DFT results

formula	case	functional	remark	result
O interstitial near the interface of SiO₂ on the (0001) and (000-1) faces of 4H-SiC, model 3	0.3 Å into the 4H-SiC from interface 1, the Si face, (0001), of 4H-SiC against SiO2, bonded to 2 Si at charge 0, bonded to 2 Si at charge -2, Fermi level at the VBM of 4H-SiC, against O2 molecules	DFT-r2SCAN	one site in one model; its depth differs with its charge; not checked against measurements	formation energy for a defect charge of -1 2.17 eV; formation energy for a defect charge of -2 2.97 eV
COOH adsorbed on Ru(0001) precovered with 1.3 dmbd per nm²	1.59 nm² cell, dmbd: 2,3-dimethylbutadiene	optB88-vdW//rev-vdW-DF2	the same calculation in rev-vdW-DF2 missed its lab check on clean surfaces	formation energy taking H₂O(g), CH₄(g) and H₂(g) as reference states 0.74 eV
dmap adsorbed on Ni/Si-terminated NiSi(111) precovered with 13.0 Si per nm²	1.54 nm² cell, dmap: 1-dimethylamino-2-propoxide	RPBE//rev-vdW-DF2	the same calculation in rev-vdW-DF2 missed its lab check on clean surfaces; the search may have missed a lower arrangement of the layer	formation energy referenced to gas-phase CH₄, H₂O, NH₃ and H₂ 5.26 eV
adsorbed SiHF₂ on Ir(100)	-	rev-vdW-DF2	this method missed its lab check	formation energy taking HF(g), SiH₄(g) and H₂(g) as reference states -3.84 eV
an N vacancy near the interface of amorphous Al2O3 on amorphous Si3N4	5.2 Å into the amorphous Si3N4 from interface 2, at a site bonded to 3 Si, Fermi level at the VBM of amorphous Si3N4, against N2 molecules	DFT-r2SCAN	one site in one model; not checked against measurements	formation energy for a defect charge of +2 3.22 eV; formation energy for a defect charge of +1 3.09 eV; formation energy for a defect charge of 0 4.91 eV; formation energy for a defect charge of -1 6.38 eV; formation energy for a defect charge of -2 8.95 eV
SiH₃SiHSiH₃(ads) on CoSi(100) (Co/Si-terminated, precovered with Cp at 1.9 × 10¹⁴ cm⁻²)	slab area 1.56 × 10⁻¹⁴ cm² per cell	r2SCAN+rVV10//rev-vdW-DF2	the same calculation in rev-vdW-DF2 missed its lab check on clean surfaces; the slab's lower magnetic state isn't used	ΔEf [SiH₄(g)/H₂(g) reference] -3.63 eV
interstitial H near the interface of SiO2 on the polar faces of Al0.25Ga0.75N	3.6 Å into the amorphous SiO2 from interface 2, the N face, (000-1), of Al0.25Ga0.75N against SiO2, bonded to 1 O at charge +1, bonded to 1 Ga at charge -1, Fermi level at the VBM of Al0.25Ga0.75N, against H2 molecules	DFT-HSE06	one site in one model; includes a wider rearrangement of the stack; not checked against measurements	formation energy for a defect charge of -1 3.61 eV
N_O defect in a-Ga-Zn-O (Ga/Zn = 1/1)	O site, originally CN = 4 with r(O–Ga) = 1.85, 1.89 Å and r(O–Zn) = 2.12, 2.25 Å, EC − EF = 0, w.r.t. ½N₂ and ½O₂	HSE06 (relaxed in HSE06)	a learned potential made the glass; not checked against measurements, and a related check on crystals missed; one site in one model	energy of formation for charge state +1 6.55 eV; energy of formation for charge state 0 4.70 eV; energy of formation for charge state -1 3.40 eV